interstitial F at the coincidence interface of Al3Sc(111) with N-terminated WC-type TaN(0001), one solute atom per 0.87 nm², matched at 1:4 surface cells, rotated by 0°, TaN strained by -1.6% and -1.6%
functional: PBEsol
remark: the same calculation in r2SCAN missed its lab check; an idealized interface, with no sites tried inside the TaN; the fracture surfaces are metastable; the conductor would break within itself first
Rice-Wang change in cleavage work per impurity atom (negative when embrittling), impurity left on the TaN side of the cleaved interface: -2.38 eV

V_O in amorphous In-Mg-O (In:Mg = 5:1 at. ratio), E$_F$ − E$_{CBM}$ = 0, Δμ = 0 with respect to ½O$_2$
functional: HSE06
remark: a learned potential made the glass; not checked against measurements
standard deviation of the formation energy over sites, charge state +2: 0.75 eV

In-Ga-Zn oxide (amorphous, 4:1:1 metal atomic ratio), O atom (bonded to 2 In and 1 Ga; 2.71 Å from the defect) at an O vacancy holding two H (charge +2; as one H on metal and a hydroxyl; the missing O was bonded to 4 In; nearest metals In at 2.1 Å, In at 2.3 Å, In at 2.5 Å, In at 2.6 Å and Ga at 3.3 Å)
functional: r2SCAN
remark: such values missed their lab check; a learned potential made the glass
electric quadrupole coupling constant C_Q of the O-17 nucleus: 4.85 MHz
asymmetry parameter η of the electric field gradient tensor: 0.37

In-Ga-Zn oxide (amorphous, 1:3:6 metal atomic ratio), O atom (bonded to 1 Ga and 2 Zn; 2.95 Å from the defect) at interstitial H (charge -1; as H on metal; nearest metals Ga at 1.6 Å, Ga at 2.0 Å, Ga at 2.9 Å, In at 3.0 Å and Zn at 3.3 Å)
functional: HSE06 on r²SCAN geometries
remark: such values missed their lab check; a learned potential made the glass; usually not the lowest form at this charge
electric quadrupole coupling constant C_Q of the O-17 nucleus: 4.01 MHz

indium on the aluminum site near the interface of a-Al$_2$O$_3$ on a-In$_3$GaZn$_2$O$_8$, 1.1 Å from interface 2 in a-Al$_2$O$_3$, coordinated by 4 O
functional: TASK
remark: one site in one model; shallow levels aren't counted
only stable charge state within the gap of amorphous In$_3$GaZn$_2$O$_8$: 0.00 e

cubic Sc2O3 in Ia-3, Cl migration by the interstitial mechanism, path: the lowest for long-range travel, charge +1
functional: r2SCAN
remark: a rival form or path lies close; not checked against measurements
lowest principal value of the elastic dipole difference, saddle point minus orientation-averaged ground state (positive = expansive): -12.7 eV
middle eigenvalue of ΔP = P$_{saddle}$ − ⟨P$_{ground}$ state⟩, with ⟨ ⟩ the average over orientations (positive for lattice expansion): -9.8 eV
largest principal value of the saddle-point elastic dipole tensor relative to the orientationally averaged ground-state dipole tensor (positive for lattice expansion): 8.0 eV

the reaction H2* → 2 H* on Rh(211) precovered with 7.5 O per nm², 1.07 nm² cell
functional: RPBE//rev-vdW-DF2
activation energy from the adsorbed reactant: 0.04 eV
reverse reaction barrier with respect to separately adsorbed products: 0.33 eV
TS energy shift, covered minus clean surface, gas-referenced: 0.33 eV

bixbyite Y$_2$O$_3$, Sc$_{\mathrm{Y}}$ center, lowest-energy configuration for each charge state
functional: DD-r²SCAN
remark: the supercell may bias an open shell's anisotropy; not checked against measurements
minimum dE_f/dε over defect orientations for biaxial tensile strain in the (001) plane, q = +1, E$_F$ at the VBM: 31 meV/%
max. slope of formation energy vs. (001) biaxial tensile strain across orientational variants of the defect, q = +1, E$_F$ = VBM: 90 meV/%
strain sensitivity of the defect formation energy under [110] uniaxial tensile stress, signed minimum over orientations (q = +1, Fermi level at VBM): 5 meV/%
maximum strain derivative of the defect formation energy over orientations, uniaxial tension along [110], charge state +1, Fermi level at the VBM: 40 meV/%